First-principles data

| formula | space group | case | theory | calculated energy band gap [eV] | experiment |
|---|---|---|---|---|---|
| rhombohedral Zr3Si3N8 | R3, no. 146 | +0.8% uniaxial strain along [0001] | HSE06@PBE | 3.79 | - |
| hexagonal Ga3PAs2 | P63mc, no. 186 | +1.6% biaxial strain in the (10-10) plane | DFT (PBEsol) | 0.47 | - |
| trigonal ordered BaHf0.5Ti0.5Se3 | P-3m1, no. 164 | +3% uniaxial strain along [0001] | DFT (PBEsol) | 0.00 | - |
| tetragonal ordered Sn0.5Ge0.5C7 | P-4m2, no. 115 | +1% biaxial strain in the (001) plane, other dimensions held | HSE06 hybrid DFT | 2.77 | - |
| tetragonal ordered Sr0.5Ca0.5HfO3 | P4/mmm, no. 123 | - | HSE06@PBE | 5.52 | - |
| tetragonal ordered InP0.5As0.25Sb0.25 | P-42m, no. 111 | - | HSE06 hybrid DFT | 0.16 | - |
| MnN | I-4m2 | - | r2SCAN meta-GGA | 0.00 | - |
| rhombohedral yttrium orthoaluminate | R-3c, no. 167 | - | r2SCAN meta-GGA | 5.67 | - |
| tetragonal NbSi4C5 | I-4m2, no. 119 | -0.5% uniaxial strain along [001] | GFN1-xTB (tight binding) | 0.00 | - |
| rhombohedral Mo2V2O11 | R-3m, no. 166 | -1.5% uniaxial strain along [0001], other dimensions held | PBE+D3(BJ) | 0.75 | - |
| orthorhombic ordered Ga0.75Al0.25P0.5Sb0.5 | Pmm2, no. 25 | - | HSE06@PBE | 0.79 | - |
| hcp rhenium | P63/mmc, no. 194 | - | r2SCAN meta-GGA | 0.00 | band gap = 0 eV (a metal, no gap) |